Relaxed structures from a DFT study of a Si vacancy near the interface of HfO2/SiO2 on Si0.5Ge0.5(001) strained to Si

They can include metastable forms and reference structures, such as a clean host or a free molecule. Learned potentials proposed many of the starting structures, and made any amorphous part.

A periodic cell (Ge80H8Hf66O260Si163, charge -1, net moment 1 μB), relaxed in HSE06:
577
Lattice="10.8885 10.8885 0 -10.8885 10.8885 0 1.0953 -0.3708 38.3968" pbc="T T T"
O -8.037 13.611 0.003
O 2.841 13.632 0.009
O -2.582 8.117 0.063
O -2.558 18.993 0.054
Si 1.966 7.048 0.247
Si -1.432 9.259 0.156
Si 4.028 9.431 0.228
Si -6.862 14.731 0.172
Si 4.025 14.741 0.181
Si -1.423 20.149 0.151
Si 1.601 1.718 0.279
Si -6.851 9.429 0.265
Si 1.599 12.617 0.282
Si 1.97 17.936 0.264
Si -3.677 6.962 0.368
Si -3.414 12.679 0.45
Si -3.67 17.85 0.352
Si -1.787 3.609 0.457
Si 7.47 12.689 0.451
Si -1.779 14.486 0.454
Si 0.2 8.1 1.445
Ge 5.6 8.22 1.523
Si -8.057 10.972 1.524
Si 2.832 10.975 1.499
Si 0.204 18.99 1.458
Si 3.017 5.475 1.574
Ge -5.282 8.221 1.569
Si -2.422 10.916 1.591
Si 8.47 10.92 1.572
Si -5.25 13.624 1.554
Si 5.636 13.636 1.563
Si 3.003 16.357 1.605
Ge 0.066 2.786 1.668
Si -2.579 5.406 1.703
Ge 0.067 13.673 1.688
Si -2.576 16.288 1.683
Si -1.119 6.784 2.949
Ge -9.357 9.513 2.906
Ge 1.533 9.513 2.875
Ge 7.009 9.595 2.937
Si -6.639 12.27 2.929
Si 4.245 12.263 2.917
Si -1.134 17.67 2.943
Ge 1.54 4.184 2.97
Ge -6.585 6.83 3.046
Ge 4.312 6.835 3.018
Ge -3.871 9.598 2.988
Ge 1.529 15.064 3.018
Ge -1.143 1.312 3.108
Ge -3.965 4.085 3.081
Ge -1.145 12.199 3.125
Ge -3.965 14.971 3.058
Si 2.909 2.755 4.314
Si -2.486 8.159 4.329
Si 2.908 8.227 4.341
Si 5.579 10.904 4.333
Si 2.905 13.603 4.338
Si -2.524 19.047 4.295
Si -2.531 2.728 4.43
Si 0.18 5.481 4.412
Si -7.977 8.22 4.379
Si -5.311 10.927 4.375
Si -2.544 13.625 4.427
Si 0.136 16.372 4.437
Ge -5.263 5.477 4.513
Ge 5.632 5.474 4.482
Ge -10.641 10.84 4.467
Ge 0.259 10.827 4.455
Si 4.296 9.52 5.747
Ge 1.608 1.417 5.812
Si -1.158 4.094 5.79
Ge 4.14 4.153 5.806
Ge 1.622 6.801 5.754
Ge -3.823 6.862 5.842
Ge 7.003 6.909 5.828
Ge -1.184 9.497 5.823
Ge 9.654 9.498 5.787
Si -6.625 9.557 5.789
Ge 6.975 12.224 5.757
Ge -3.921 12.272 5.796
Ge 1.606 12.253 5.847
Si -1.216 14.99 5.825
Ge 4.184 14.967 5.814
Ge 1.554 17.726 5.773
Si 0.202 2.773 7.201
Si -2.481 5.439 7.21
Si 5.379 8.011 7.217
Ge 0.246 8.128 7.213
Si -5.277 8.199 7.195
Si 2.985 10.837 7.2
Si -7.942 10.917 7.209
Si -2.533 10.914 7.181
Si 8.313 10.872 7.186
Si 0.145 13.612 7.19
Ge 5.617 13.605 7.189
Ge -5.312 13.687 7.185
Si -2.571 16.368 7.212
Si 2.889 16.38 7.205
Ge 0.163 19.051 7.221
Si 3.14 5.748 7.269
Si -1.197 1.366 8.545
Ge 1.668 4.225 8.502
Ge 6.911 9.438 8.516
Ge -3.888 4.098 8.601
Si -6.622 6.816 8.576
Ge -1.161 6.8 8.649
Ge 1.783 9.333 8.641
Ge -3.866 9.541 8.587
Ge -9.335 9.563 8.605
Si -1.201 12.249 8.579
Ge 4.271 12.24 8.634
Ge -6.629 12.302 8.638
Ge 1.538 14.987 8.572
Ge -4.111 15.204 8.643
Ge -1.227 17.702 8.651
Si 0.198 10.783 9.923
Si 2.935 2.859 9.989
Ge 0.245 5.429 10.046
Si 5.229 5.797 10.046
Si 3.337 7.771 9.99
Si -7.948 8.175 9.971
Si -2.519 8.193 10.022
Si 8.302 8.207 10.024
Ge -5.217 10.926 10.025
Ge 5.686 10.868 10.027
Si 10.986 10.887 9.958
Si 8.352 13.575 9.972
Si -2.637 13.667 9.95
Si 2.94 13.68 9.98
Ge 0.175 16.329 10.044
Si 5.593 16.34 9.979
Ge 1.542 1.392 11.21
Ge 1.552 12.224 11.211
Ge -1.242 4.074 11.385
Ge -3.915 6.806 11.366
Ge 1.658 6.824 11.436
Ge 6.914 6.83 11.396
Ge 4.335 9.443 11.406
Ge -6.592 9.524 11.397
Si -1.177 9.537 11.418
Si 9.656 9.55 11.422
Ge -1.288 14.964 11.391
Si 4.289 15.002 11.423
Ge 1.58 17.74 11.415
Si 4.261 4.169 11.472
Ge -3.863 12.297 11.491
Ge 7.036 12.257 11.487
Si 2.923 10.925 12.61
Si -7.977 10.988 12.623
Ge 0.161 2.642 12.699
Ge 0.144 13.505 12.661
Si -2.583 5.465 12.79
Si 0.193 8.181 12.772
Si 5.611 13.627 12.846
Si -2.622 16.357 12.796
Si 2.969 16.394 12.805
Si 0.143 19.082 12.776
Si 2.944 5.482 12.908
Ge -5.22 8.167 12.887
Si -2.539 10.838 12.884
Si 8.342 10.84 12.93
Si -5.279 13.662 12.86
Ge 5.714 8.209 12.979
Ge -9.288 9.61 14.01
Ge 1.617 9.593 14.034
Ge 1.533 14.951 13.976
Ge 1.521 4.048 14.069
Si -1.19 6.819 14.127
Si -6.656 12.217 14.127
Si 4.231 12.187 14.109
Si -1.225 17.717 14.132
Ge -1.144 12.17 14.239
Ge 9.757 12.184 14.256
Ge -3.938 15.019 14.303
Ge 6.956 15.006 14.273
Ge 4.216 6.895 14.398
Ge -3.853 9.518 14.441
Ge 4.203 17.768 14.361
Ge 7.053 9.555 14.535
Si 2.626 13.389 15.337
Si -0.016 16.107 15.301
Si 2.634 2.485 15.39
Si -0.03 5.221 15.352
Si 0.55 0.182 15.515
Si -2.208 2.984 15.478
Si -7.625 8.801 15.494
Si 3.275 8.804 15.534
Si -5.831 10.451 15.467
Si 5.051 10.473 15.517
Si 0.547 11.077 15.501
Si -2.198 13.871 15.468
Si -5.035 5.768 15.628
Si 5.858 5.785 15.665
Si -2.622 7.826 15.742
Si 8.269 7.833 15.78
O 1.558 12.29 15.905
O -1.087 14.999 15.922
O 1.587 1.362 15.953
O -1.13 4.134 15.958
O -3.822 6.771 16.054
O 7.075 6.776 16.109
H 0.708 5.885 16.448
H 0.737 16.755 16.397
O 3.109 3.273 16.734
O 3.091 14.175 16.687
O -2.737 13.119 16.814
O 8.134 13.116 16.818
O 0.327 10.279 16.919
H -5.587 10.919 16.863
H 5.251 10.988 16.902
O 0.32 21.14 16.92
O -8.372 8.694 16.983
O 2.511 8.701 17.014
O 5.156 5.398 17.08
O 5.168 16.278 17.054
O -1.936 8.05 17.232
O -1.909 18.948 17.254
Si 1.3 9.377 17.868
Si 1.317 20.255 17.86
Si 2.613 14.249 18.23
Si 2.615 3.369 18.268
O -0.83 5.906 18.342
Si -3.007 13.606 18.327
Si 7.88 13.603 18.333
O -4.403 14.42 18.292
O 6.492 14.429 18.304
O -0.804 16.793 18.329
O 1.095 3.978 18.371
O 1.095 14.855 18.358
Si 5.329 4.639 18.477
Si -1.073 7.497 18.499
O 0.36 8.241 18.531
Si 5.328 15.531 18.46
Si -1.045 18.382 18.51
O 0.391 19.121 18.548
O -1.631 3.457 18.801
O -1.636 14.359 18.796
O -8.2 12.788 18.911
O 2.685 12.772 18.861
O 3.834 15.081 18.927
O 3.835 4.206 18.963
Si -0.356 4.478 18.959
O -8.891 10.254 19.03
Si -0.349 15.364 18.952
O 1.966 10.252 19.055
O -3.369 12.366 19.272
O 7.515 12.361 19.273
O -4.962 5.584 19.637
O 5.95 5.573 19.646
Si 2.085 11.659 19.845
O -1.847 7.762 19.935
Si -8.802 11.644 19.854
O -1.826 18.636 19.943
O 0.581 1.258 20.223
O 0.59 12.183 20.225
O -4.19 10.075 20.302
O 6.692 10.07 20.302
O -0.136 4.696 20.535
O -0.131 15.581 20.529
Si -3.321 11.433 20.573
Si 7.559 11.429 20.574
O -1.73 11.143 20.787
O 9.147 11.134 20.794
Si -4.49 5.19 21.136
Si -4.481 16.073 21.148
O -7.938 11.481 21.204
O 2.96 11.506 21.189
Si -0.478 1.027 21.39
O -3.045 4.538 21.404
Si -0.469 11.926 21.388
O -3.037 15.423 21.421
Si -1.663 7.988 21.533
Si -1.654 18.875 21.539
Hf -4.863 8.798 21.621
Hf 6.029 8.792 21.625
O -4.49 6.661 21.84
O 6.403 6.657 21.847
O -5.581 15.046 21.785
O 5.302 15.05 21.777
O -0.502 8.941 21.938
O -0.496 19.832 21.939
O 3.281 5.767 22.004
O -3.791 12.103 21.957
O 7.088 12.104 21.956
O 3.28 16.66 22.004
Hf -1.15 4.464 22.143
Hf -1.138 15.358 22.143
O -0.834 2.411 22.231
O -6.707 8.24 22.218
O 4.182 8.236 22.209
O -0.83 13.304 22.238
O -1.549 6.573 22.378
O -3.007 8.557 22.357
O 7.887 8.554 22.357
O -1.538 17.462 22.388
O 2.874 3.159 22.513
Si 3.914 4.377 22.534
O 1.588 7.711 22.48
O 2.871 14.053 22.512
Si 3.911 15.269 22.532
O 1.587 18.599 22.487
O 0.177 0.28 22.672
Si 3.048 7.197 22.702
O 0.189 11.171 22.663
Si 3.047 18.087 22.706
O -5.439 10.261 22.904
O 5.452 10.257 22.905
Hf -7.73 11.933 23.112
Hf 3.158 11.937 23.103
O 0.411 4.81 23.474
Hf 0.727 9.241 23.453
O 0.417 15.702 23.478
Hf 0.726 20.13 23.461
Hf -3.281 6.64 23.648
O -8.267 9.966 23.616
O 2.625 9.969 23.605
Hf -3.276 17.528 23.653
Hf -4.282 11.745 23.848
Hf 6.604 11.745 23.848
O -5.97 12.832 23.901
O 4.914 12.83 23.899
O 1.605 1.827 24.053
O 1.61 12.717 24.055
O 3.867 4.611 24.187
O -4.391 5.018 24.156
O 3.867 15.5 24.186
O -4.389 15.906 24.158
Hf -0.429 1.55 24.283
O -2.009 4.874 24.271
Hf -0.425 12.439 24.282
O -2.456 12.877 24.333
O 8.429 12.88 24.33
O -2.005 15.763 24.276
O 3.38 7.222 24.374
O -4.977 7.616 24.377
O 5.913 7.617 24.376
O 3.38 18.109 24.378
Hf 1.866 3.838 24.505
Hf -6.413 9.201 24.453
Hf 4.474 9.202 24.453
Hf 1.869 14.727 24.508
O 0.602 7.836 24.987
O 0.602 18.724 24.993
Hf -0.436 6.039 25.055
O -2.131 7.447 25.106
O -0.221 10.617 25.062
O 10.665 10.618 25.067
Hf -0.435 16.928 25.061
O -2.129 18.337 25.111
O -4.642 10.165 25.221
O 6.246 10.166 25.223
Hf 5.073 5.929 25.32
Hf -3.36 14.504 25.344
Hf 7.525 14.505 25.344
Hf 5.072 16.816 25.322
O -7.15 11.231 25.395
O 3.738 11.227 25.397
O 0.14 3.074 25.589
O 0.142 13.962 25.59
O 1.403 5.493 25.781
O 1.404 16.381 25.786
O -4.288 12.574 25.854
O 6.599 12.575 25.853
Hf -6.323 13.087 26.035
Hf 4.564 13.083 26.035
O 2.74 3.013 26.22
O 2.741 13.902 26.223
Hf 2.184 7.324 26.338
O -5.274 14.905 26.262
O 5.612 14.904 26.262
Hf 2.186 18.214 26.341
O -7.151 8.785 26.354
O 3.736 8.782 26.353
O -4.161 6.276 26.659
O 6.727 6.278 26.659
O 3.782 6.035 26.836
O -2.251 9.774 26.847
O 3.784 16.924 26.839
O -1.073 6.005 26.932
O 8.636 9.774 26.851
O -1.072 16.894 26.936
Hf -2.557 7.587 27.108
Hf 8.331 7.588 27.111
Hf -0.332 10.433 27.117
Hf 10.556 10.433 27.12
Hf -4.034 10.652 27.081
Hf 6.853 10.653 27.083
O 1.485 0.779 27.185
O -2.874 3.761 27.238
O 1.31 9.127 27.2
Hf -7.84 10.479 27.24
Hf 3.048 10.477 27.24
O 1.486 11.667 27.185
O -2.873 14.65 27.238
O 1.311 20.016 27.203
O -0.931 1.462 27.372
O -0.93 12.349 27.372
Hf 0.966 2.717 27.49
Hf 0.967 13.605 27.492
O -6.167 11.794 27.673
O 4.721 11.794 27.675
O -4.354 8.832 27.889
O 6.532 8.832 27.889
Hf -4.348 4.925 28.227
Hf -4.348 15.814 28.226
O -0.884 7.942 28.346
O -0.884 18.83 28.349
O 1.971 6.907 28.393
O 1.974 17.798 28.397
O -0.473 3.921 28.528
O -3.599 12.036 28.508
O 7.289 12.038 28.509
O -0.473 14.808 28.528
O 2.271 3.791 28.645
O 2.271 14.682 28.649
Hf -1.986 13.393 28.708
Hf 8.903 13.393 28.71
Hf 3.408 5.475 28.82
O -5.95 14.577 28.797
O 4.939 14.577 28.799
Hf 3.409 16.364 28.824
O -2.833 6.181 28.872
O -2.834 17.07 28.873
Hf -0.901 5.864 29.075
Hf -0.902 16.752 29.077
O -5.64 6.404 29.174
O 5.248 6.404 29.172
O -8.087 9.726 29.204
O 2.801 9.725 29.203
O -0.236 10.334 29.196
O 10.652 10.334 29.199
Hf 0.861 8.516 29.306
Hf 0.861 19.404 29.308
Hf -5.263 12.778 29.531
Hf 5.626 12.779 29.534
O 0.95 1.875 29.683
Hf -5.089 8.341 29.719
Hf 5.799 8.341 29.719
O 0.954 12.762 29.683
O -3.56 14.36 29.736
O 7.329 14.362 29.738
O -5.451 10.494 29.976
O 5.437 10.494 29.977
O -7.128 12.405 30.221
O 3.761 12.405 30.224
O 0.206 6.942 30.436
O 0.208 17.828 30.438
Hf 2.385 2.977 30.529
Hf 2.387 13.866 30.532
O -1.588 12.765 30.593
O 9.298 12.765 30.595
O 2.925 5.111 30.7
O -3.481 8.217 30.704
O 7.409 8.222 30.701
O 2.927 16 30.705
Hf -7.245 10.376 30.851
Hf 3.642 10.375 30.851
Hf 0.036 11.378 30.91
Hf 10.922 11.379 30.912
O -1.315 4.653 31.082
O -1.315 15.543 31.079
O -6.443 8.49 31.221
O 4.443 8.489 31.219
O 0.929 9.362 31.212
O 0.926 20.25 31.214
O -5.006 13.392 31.57
O 5.882 13.396 31.574
Hf -2.929 14.134 31.729
Hf 7.959 14.136 31.731
O 1.975 0.851 31.922
O 1.977 11.739 31.926
O 1.095 3.692 31.987
O 1.094 14.58 31.987
Si -0.274 4.497 32.297
Si -3.143 8.408 32.269
Si 7.746 8.411 32.267
Si -0.275 15.386 32.294
O 3.54 3.392 32.386
O -3.78 4.928 32.422
O 3.538 14.28 32.39
O -3.784 15.815 32.413
O -1.684 7.846 32.521
Hf 0.304 7.87 32.478
O -1.684 18.736 32.52
Hf 0.304 18.757 32.478
O 2.431 7.219 32.584
O -3.388 9.953 32.646
O 7.501 9.955 32.648
O -0.979 10.989 32.6
O 9.909 10.992 32.605
O 2.431 18.106 32.588
Hf 2.548 5.193 32.785
Si -6.03 13.491 32.841
Si 4.859 13.495 32.846
Hf 2.547 16.08 32.791
O 0.385 5.815 32.938
O -3.046 12.594 32.95
O 0.385 16.701 32.941
O -7.646 9.844 33.02
O 3.247 9.845 33.02
O 7.842 12.597 32.952
O -4.347 7.593 33.087
O 6.54 7.594 33.081
O -6.609 12.009 33.193
O 4.282 12.012 33.2
O 4.766 5.958 33.271
Hf -6.799 7.958 33.292
Hf 4.09 7.958 33.289
Si -2.446 11.138 33.252
Si 8.441 11.141 33.255
Si -8.118 11.366 33.313
Si 2.775 11.366 33.317
O 4.766 16.848 33.272
O -1.078 3.583 33.402
Si -4.476 5.944 33.431
Si 6.414 5.945 33.423
O -1.083 14.468 33.395
O -5.434 14.197 34.18
O 5.451 14.207 34.184
O 0.314 8.718 34.267
O 0.323 19.606 34.266
O 1.943 0.783 34.624
O 1.95 11.668 34.63
O 2.472 5.216 34.74
O 2.481 16.105 34.747
O -3.675 5.848 34.845
O -3.666 16.736 34.833
O -2.595 10.958 34.871
O 8.287 10.962 34.875
Si -0.872 3.43 35.067
O 3.449 7.624 35.138
Si -0.873 14.315 35.06
O 3.456 18.514 35.144
O 0.649 2.872 35.416
O 0.649 13.76 35.404
O -1.226 4.909 35.592
O -1.602 7.457 35.582
O -2.071 13.39 35.578
O 8.817 13.392 35.58
O -1.219 15.796 35.584
O -1.593 18.346 35.575
O 3.51 2.524 35.651
Si -0.11 8.138 35.705
O 3.508 13.418 35.654
Si -5.753 13.672 35.71
Si 5.132 13.683 35.715
Si -0.102 19.026 35.703
Si 1.984 1.938 35.773
Si -2.373 6.053 35.809
Si 2.474 6.463 35.765
O -4.664 12.449 35.828
O 6.22 12.46 35.83
Si 1.983 12.83 35.773
Si -2.365 16.941 35.797
Si 2.482 17.352 35.773
Si -3.053 12.128 35.886
Si 7.83 12.134 35.888
O 0.968 6.987 36.044
O 0.975 17.874 36.045
O -0.055 9.205 36.955
O -5.424 14.662 36.961
O 5.459 14.673 36.968
O -0.043 20.094 36.951
O 1.909 1.217 37.215
O 2.89 5.893 37.224
O 1.9 12.122 37.221
O 2.896 16.788 37.237
O -2.982 5.963 37.307
O -2.974 16.848 37.292
H -5.158 9.607 37.415
H 5.708 9.612 37.372
O -2.73 11.67 37.386
O 8.146 11.681 37.389
H -0.242 3.661 37.514
H -0.218 14.515 37.509
O -6.865 7.931 38.243
O 3.999 7.945 38.215
